Calculated properties

amorphous Si3N4 with NH2 and NH surface densities of 4.3 and 4.3 nm⁻², etch step (*N)SiF3 + HF(g) + NH3(g) → *NH + NH3(g) + SiF4(g) (HF breaking the last Si-N back bond, with NH3 as the proton's relay; once the site has reacted with 2 HF), reacting Si initially has nearest neighbors F at 1.58, 1.58 and 1.58 Å and N at 1.67 Å and loses its bond to the one at 1.67 Å, 1.16 nm² cell
functional: transition-state theory on RPBE//r2SCAN+rVV10
remark: r2SCAN+rVV10 missed its lab check on barriers; its edge-sharing tetrahedra may be unusually reactive; one patch of a glass that a learned potential made; one site of one small amorphous model; the surface is metastable, as it has a lower form; this method's largest rise lies between other states
log10 of the rate constant of crossing the barrier in s⁻¹ (from an intermediate, 25 °C): 1.9

aqueous cleavage of the Si-C bond of SiF3-CH2SiH3 (a cluster model of SiC or SiCO) by water (helped by NH3), 3 additional explicit H₂O, etchant at 1 mol L⁻¹, associative reaction path
functional: PBE0-D3(BJ)/SMD//B3LYP-D4
remark: this method missed its lab check
Gibbs energy of the reactant complex relative to the separated reactants (25 °C): 31.3 kJ/mol
Gibbs energy of the first transition state relative to the separated reactants (Si-O forms and H transfer, 25 °C): 33.4 kJ/mol
Gibbs energy of the intermediate relative to the separated reactants (adduct, 25 °C): -14.3 kJ/mol
Gibbs energy of the second transition state relative to the separated reactants (Si-O forms, Si-C breaks and H transfer, 25 °C): 116.2 kJ/mol
Gibbs energy of the product complex relative to the separated reactants (25 °C): -105.3 kJ/mol

amorphous In-Ga oxide (In:Ga = 2:1), In atom (bonded to 6 O at 2.08 to 2.39 Å), defect-free, quenched sample 3
functional: HSE06 on r2SCAN geometries
remark: such values missed their lab check, which had only other elements; a learned potential made the glass
quadrupole coupling C_Q of ¹¹⁵In: -145 MHz

gaseous YI3, name: yttrium triiodide
functional: binary-encounter-Bethe (BEB) theory on G0W0 levels//ωB97X-D3(BJ)
remark: not checked against measurements
peak total electron-impact ionization cross section: 21.2 Å²
electron energy at the peak of the ionization cross section: 53 eV

breakdown of Ir(CH2CHCH2)(CH2CHCH) already adsorbed on iridium (100) into Ir(CH2CHCH2)* and CH2CHCH*
functional: harmonic transition-state theory on optB88-vdW//rev-vdW-DF2
remark: the same calculation in rev-vdW-DF2 missed its lab check on barriers
log10 of the forward rate constant in s⁻¹ (200 °C): 9.1
log10 of the forward rate constant in s⁻¹ (300 °C): 9.8
log10 of the forward rate constant in s⁻¹ (400 °C): 10.3
log10 of the backward rate constant in s⁻¹ (300 °C, per site at unit coverages): 8.5

OH⁻-induced splitting of Ge(SiH3)(OH)2-SiH3 (SiGe model cluster) at its Ge–Si bond under aqueous conditions, 2 additional explicit H₂O, etchant at 1 mol L⁻¹, associative reaction path
functional: PBE0-D3(BJ)/SMD//B3LYP-D4
remark: this method missed its lab check
Gibbs energy of the product complex relative to the separated reactants (25 °C): -15.0 kJ/mol

CH3CH2O on N(CH3)2/Mo(110) at a precoverage of 4.5 N(CH3)2/nm², A = 1.12 nm²
functional: rev-vdW-DF2
remark: this method missed its lab check on clean surfaces; the layer rearranges into a higher form than its reference, and a lower one may exist
formation energy (against CH4(g), H2O(g) and H2(g)): 0.46 eV
change in adsorption energy from the clean surface (positive if weaker): 0.61 eV

arsenic-doped InP (F-43m) with a dopant concentration of 3.1×10²⁰ atoms/cm³ (1.56% of the phosphorus replaced), periodic supercell, dopant charge state q = 0, undoped r2SCAN+rVV10 cell parameters, site point group -43m
functional: r2SCAN meta-GGA
remark: not checked against measurements
mean nearest-neighbor distance of As: 2.608 Å
displacement of As from the lattice site: 0.00 Å
mean nearest-neighbor distance of the replaced atom in the undoped host: 2.549 Å

4H-SiC, pair made of Ti replacing Si and a C interstitial, 4H polytype, charge +1, spin 1/2, on the quasi-cubic site of Si, about Cs symmetry, nucleus: C with 3 Si at 1.84 to 1.86 Å and 1 Ti at 2.02 Å, 2.89 Å from the atom with the most spin
functional: DD-PBE0 on HSE06 geometries
remark: this charge is never the stable one
isotropic ¹³C hyperfine coupling a: 3.98 MHz
axial ¹³C hyperfine coupling b (A∥ = a + 2b): 5.71 MHz
net spin on the atom (in its Voronoi cell): 0.052 electrons

rutile TiO2 [P42/mnm], Hg on Ti's site, net spin 1 μB at charge +1 and 0 μB at charge 0
functional: HISS
remark: one charge is never the lowest (negative U); depends on the cell's size; such barriers missed their lab check, and real ones can be far lower
classical capture barrier from the configuration-coordinate curves (electron capture at charge +1): 0.77 eV
Marcus capture barrier (electron capture at charge +1): 0.81 eV

a Ga vacancy near the interface of SiO2 on the polar faces of GaN, 3.9 Å into the GaN from interface 2, the N face, (000-1), of GaN against SiO2, at a site bonded to 4 N
functional: r2SCAN meta-GGA
remark: one site in one model; not converged with the cell's size; an unsure charge correction; the same calculation in HSE06 missed its lab check
effective correlation energy U (charge -2): 0.34 eV

gas-phase reaction Ag(C5Me5) → Ag + C5Me5
functional: a collision-limit estimate on r2SCAN-D4//PBE0-D3(BJ)
remark: not checked against measurements
log10 of an upper bound on the high-pressure rate constant in s⁻¹ (200 °C): 4.1
log10 of an upper bound on the high-pressure rate constant in s⁻¹ (300 °C): 6.2
log10 of an upper bound on the high-pressure rate constant in s⁻¹ (400 °C): 7.7